crystal	system	method	remark	result
amorphous In-Ga oxide (In:Ga = 1:2)	O atom (bonded to 1 In and 2 Ga; 3.14 Å from the defect) at interstitial H (charge +1; as a hydroxyl; nearest metals Ga at 2.2 Å, Ga at 2.4 Å, Ga at 2.5 Å, In at 2.9 Å and Ga at 3.3 Å)	LAK on r2SCAN geometries	such values missed their lab check; a learned potential made the glass	¹⁷O C_Q 4.39 MHz
a-GaZnO (Ga:Zn = 1:5)	O atom (bonded to 1 Ga and 3 Zn at 1.85 to 2.24 Å), defect-free, quenched sample 3	HSE06 on r2SCAN geometries	such values missed their lab check; a learned potential made the glass	¹⁷O C_Q 3.57 MHz
amorphous In-Ga-Zn oxide (In:Ga:Zn = 3:1:1)	O atom (bonded to 2 In and 2 Zn at 1.94 to 2.29 Å), defect-free, quenched sample 6	HSE06 on r2SCAN geometries	such values missed their lab check; a learned potential made the glass	¹⁷O C_Q -1.86 MHz
a-GaZnO (Ga:Zn = 5:1)	O atom (bonded to 3 Ga; 2.67 Å from the defect) at an O vacancy holding one H (charge -1; as H on metal; the missing O was bonded to 3 Ga; nearest metals Ga at 1.5 Å, Ga at 1.5 Å, Ga at 1.8 Å, Ga at 3.3 Å and Ga at 3.5 Å)	LAK on r2SCAN geometries	such values missed their lab check; a learned potential made the glass; metals trap two of the electrons	¹⁷O C_Q 6.03 MHz
a-InGaO (In:Ga = 3:1)	O atom (bonded to 4 In; 2.98 Å from the defect) at an O vacancy (charge 0; the missing O was bonded to 4 In; nearest metals In at 1.8 Å, In at 2.0 Å, In at 2.4 Å, In at 2.6 Å and In at 3.3 Å)	LAK on r2SCAN geometries	such values missed their lab check; a learned potential made the glass; it may ionize in a larger cell	¹⁷O C_Q -2.26 MHz
In-Ga-Zn oxide (amorphous, 3:2:1 metal atomic ratio)	O atom (bonded to 2 Ga and 2 Zn; 2.71 Å from the defect) at interstitial H (charge +1; as a hydroxyl; nearest metals Ga at 2.2 Å, Ga at 2.4 Å, Zn at 2.5 Å, In at 3.0 Å and In at 3.0 Å)	r2SCAN	such values missed their lab check; a learned potential made the glass	¹⁷O C_Q 3.53 MHz; asymmetry parameter η of the electric field gradient tensor 0.66
amorphous In-Ga-Zn oxide (In:Ga:Zn = 2:3:1)	O atom (bonded to 2 In and 2 Ga; 3.33 Å from the defect) at an O vacancy with one H 6.0 Å away (charge -1; as H on metal; the missing O was bonded to 1 In and 2 Ga; the metals nearest to the vacant site are In at 2.0 Å, Zn at 2.3 Å, Ga at 2.5 Å, Ga at 3.0 Å and In at 3.1 Å)	HSE06 on r2SCAN geometries	such values missed their lab check; a learned potential made the glass; it may ionize in a larger cell; metals trap two of the electrons, and in HSE06 such forms are almost never as stable as charge +1; the sign means little, as η is near 1	¹⁷O C_Q -3.40 MHz
amorphous In-Ga-Zn oxide (In:Ga:Zn = 1:1:2)	O atom (bonded to 2 Ga and 1 Zn; 2.76 Å from the defect) at an O vacancy holding one H (charge +1; as H on metal; the missing O was bonded to 2 Ga and 1 Zn; nearest metals Ga at 1.7 Å, Zn at 2.1 Å, Ga at 2.4 Å, Zn at 3.5 Å and Zn at 3.6 Å)	LAK on r2SCAN geometries	such values missed their lab check; a learned potential made the glass	¹⁷O C_Q 4.84 MHz
In-Ga-Zn oxide (amorphous, 2:1:3 metal atomic ratio)	O atom (bonded to 3 In and 1 Zn; 3.28 Å from the defect) at an O vacancy (charge 0; the missing O was bonded to 2 In, 1 Ga and 1 Zn; nearest metals In at 2.3 Å, In at 2.4 Å, Zn at 2.5 Å, Ga at 3.0 Å and Zn at 3.2 Å)	r2SCAN	such values missed their lab check; a learned potential made the glass	¹⁷O C_Q 2.67 MHz; asymmetry parameter η of the electric field gradient tensor 0.58
amorphous In-Ga-Zn oxide (In:Ga:Zn = 10:1:1)	O atom (bonded to 2 In and 1 Ga; to 3 In and 1 Ga without the defect; 2.56 Å from the defect) at an O vacancy holding one H (charge +1; as H on metal; the missing O was bonded to 4 In; nearest metals In at 2.0 Å, In at 2.5 Å, In at 2.6 Å, In at 3.4 Å and In at 4.2 Å)	r2SCAN	such values missed their lab check; a learned potential made the glass	¹⁷O C_Q 3.07 MHz; asymmetry parameter η of the electric field gradient tensor 0.60
a-InGaO (In:Ga = 1:1)	O atom (bonded to 2 In and 1 Ga at 1.83 to 2.15 Å), defect-free, quenched sample 8	r2SCAN	such values missed their lab check; a learned potential made the glass	¹⁷O C_Q 4.15 MHz; asymmetry parameter η of the electric field gradient tensor 0.43
In-Ga-Zn oxide (amorphous, 5:1:3 metal atomic ratio)	O atom (neighbours Ga at 1.81 Å (which has 4 O), In at 2.10 Å (6 O), In at 2.27 Å (5 O); 3.37 Å from the defect) at an O vacancy (charge 0; the missing O was bonded to 4 In; nearest metals In at 1.8 Å, In at 1.9 Å, In at 1.9 Å, In at 3.6 Å and In at 3.7 Å)	HSE06 on r2SCAN geometries	such values missed their lab check; a learned potential made the glass	¹⁷O C_Q 5.86 MHz; asymmetry parameter η of the electric field gradient tensor 0.58
In-Ga-Zn oxide (amorphous, 1:4:1 metal atomic ratio)	O atom (bonded to 1 In, 1 Ga and 1 Zn; 3.58 Å from the defect) (the higher in coupling of 2 such) at an O vacancy (charge +2; the missing O was bonded to 2 Ga and 1 Zn; nearest metals Zn at 2.0 Å, Ga at 2.3 Å, Ga at 2.6 Å, In at 3.0 Å and Ga at 3.7 Å)	HSE06 on r2SCAN geometries	such values missed their lab check; a learned potential made the glass; includes a lasting rearrangement of the glass	¹⁷O C_Q 6.13 MHz
a-GaZnO (Ga:Zn = 1:1)	O atom (bonded to 1 Ga and 2 Zn; 3.20 Å from the defect) at interstitial H (charge -1; as a hydroxyl; nearest metals Zn at 2.3 Å, Zn at 2.5 Å, Zn at 2.6 Å, Zn at 2.6 Å and Ga at 2.8 Å)	HSE06 on r2SCAN geometries	such values missed their lab check; a learned potential made the glass; metals trap two of the electrons	¹⁷O C_Q 4.19 MHz
amorphous In-Ga-Zn oxide (In:Ga:Zn = 5:1:6)	O atom (bonded to 2 In and 1 Zn; 2.77 Å from the defect) at interstitial H (charge -1; as H on metal; nearest metals Zn at 1.6 Å, In at 2.0 Å, In at 3.3 Å, In at 3.3 Å and Zn at 3.4 Å)	HSE06 on r2SCAN geometries	such values missed their lab check; a learned potential made the glass; usually not the lowest form at this charge	¹⁷O C_Q -4.76 MHz
a-InGaO (In:Ga = 1:5)	O atom (bonded to 3 In; 3.71 Å from the defect) at interstitial H (charge -1; as H on metal; nearest metals Ga at 1.6 Å, Ga at 2.3 Å, Ga at 2.4 Å, Ga at 2.9 Å and In at 3.2 Å)	LAK on r2SCAN geometries	such values missed their lab check; a learned potential made the glass; usually not the lowest form at this charge	¹⁷O C_Q 3.84 MHz
In-Ga-Zn oxide (amorphous, 4:1:1 metal atomic ratio)	O atom (bonded to 4 In; 2.89 Å from the defect) at interstitial H (charge -1; as a hydroxyl; nearest metals Ga at 2.4 Å, In at 2.7 Å, In at 2.7 Å, In at 2.9 Å and In at 3.1 Å)	LAK on r2SCAN geometries	such values missed their lab check; a learned potential made the glass; metals trap two of the electrons, and in HSE06 such forms are almost never as stable as charge +1; includes a lasting rearrangement of the glass	¹⁷O C_Q -2.55 MHz
amorphous Ga2O3	O atom (bonded to 3 Ga; 3.23 Å from the defect) at an O vacancy (charge +2; the missing O was bonded to 3 Ga; nearest metals Ga at 1.9 Å, Ga at 1.9 Å, Ga at 2.0 Å, Ga at 3.1 Å and Ga at 3.2 Å)	LAK on r2SCAN geometries	such values missed their lab check; a learned potential made the glass	¹⁷O C_Q 5.33 MHz
amorphous In-Ga oxide (In:Ga = 2:1)	O atom (bonded to 2 In and 1 Ga; 3.71 Å from the defect) at an O vacancy holding one H (charge -1; as H on metal; the missing O was bonded to 2 In and 1 Ga; nearest metals Ga at 1.9 Å, In at 2.2 Å, In at 2.3 Å, In at 3.0 Å and In at 3.6 Å)	HSE06 on r2SCAN geometries	such values missed their lab check; a learned potential made the glass; it may ionize in a larger cell; metals trap two of the electrons, and in HSE06 such forms are almost never as stable as charge +1; includes a lasting rearrangement of the glass	¹⁷O C_Q 4.77 MHz
a-InZnO (In:Zn = 2:1)	O atom (bonded to 3 In; 2.91 Å from the defect) at an O vacancy with one H 3.1 Å away (charge -1; as H on metal; the missing O was bonded to 3 In; the metals nearest to the vacant site are In at 1.5 Å, In at 2.1 Å, In at 2.4 Å, Zn at 2.4 Å and In at 3.6 Å)	LAK on r2SCAN geometries	such values missed their lab check; a learned potential made the glass; it may ionize in a larger cell; metals trap two of the electrons, and in HSE06 such forms are almost never as stable as charge +1; includes a lasting rearrangement of the glass	¹⁷O C_Q 4.99 MHz
amorphous In-Ga-Zn oxide (In:Ga:Zn = 2:1:2)	O atom (bonded to 3 In and 1 Zn; 3.13 Å from the defect) at interstitial H (charge -1; as a hydroxyl; nearest metals Zn at 2.6 Å, In at 2.6 Å, In at 2.9 Å, In at 2.9 Å and In at 3.0 Å)	LAK on r2SCAN geometries	such values missed their lab check; a learned potential made the glass; it may ionize in a larger cell; metals trap two of the electrons, and in HSE06 such forms are almost never as stable as charge +1	¹⁷O C_Q 2.47 MHz
amorphous In-Ga-Zn oxide (In:Ga:Zn = 2:1:1)	O atom (bonded to 1 In, 2 Ga and 1 Zn; 2.93 Å from the defect) at an O vacancy with one H 2.1 Å away (charge -1; as H on metal; the missing O was bonded to 2 Ga and 1 Zn; the metals nearest to the vacant site are Ga at 1.6 Å, Zn at 1.9 Å, Ga at 1.9 Å, Ga at 2.7 Å and Zn at 3.4 Å)	r2SCAN	such values missed their lab check; a learned potential made the glass; it may ionize in a larger cell; metals trap two of the electrons, and in HSE06 such forms are almost never as stable as charge +1	¹⁷O C_Q 2.03 MHz; asymmetry parameter η of the electric field gradient tensor 0.84
a-GaZnO (Ga:Zn = 1:2)	O atom (bonded to 2 Ga and 1 Zn; 2.99 Å from the defect) at interstitial H (charge -1; as H on metal; nearest metals Zn at 1.6 Å, Zn at 1.7 Å, Ga at 2.7 Å, Zn at 3.0 Å and Ga at 3.5 Å)	r2SCAN	such values missed their lab check; a learned potential made the glass; usually not the lowest form at this charge; includes a lasting rearrangement of the glass	¹⁷O C_Q 5.17 MHz; asymmetry parameter η of the electric field gradient tensor 0.73
amorphous In-Zn oxide (In:Zn = 5:1)	O atom (bonded to 4 In; 2.61 Å from the defect) at interstitial H (charge +1; as a hydroxyl; nearest metals Zn at 2.4 Å, In at 2.6 Å, Zn at 2.7 Å, In at 2.7 Å and In at 2.8 Å)	LAK on r2SCAN geometries	such values missed their lab check; a learned potential made the glass	¹⁷O C_Q 3.38 MHz
a-GaZnO (Ga:Zn = 2:1)	O atom (bonded to 3 Ga at 1.83 to 1.87 Å), defect-free, quenched sample 5	r2SCAN	such values missed their lab check; a learned potential made the glass	¹⁷O C_Q 4.40 MHz; asymmetry parameter η of the electric field gradient tensor 0.52
amorphous In-Ga-Zn oxide (In:Ga:Zn = 3:1:2)	O atom (bonded to 1 In and 2 Ga; 2.83 Å from the defect) at an O vacancy with one H 2.8 Å away (charge -1; as H on metal; the missing O was bonded to 2 In, 1 Ga and 1 Zn; the metals nearest to the vacant site are In at 1.5 Å, In at 2.1 Å, Zn at 2.2 Å, Ga at 2.2 Å and Ga at 3.4 Å)	LAK on r2SCAN geometries	such values missed their lab check; a learned potential made the glass; metals trap two of the electrons, and in HSE06 such forms are almost never as stable as charge +1	¹⁷O C_Q 3.73 MHz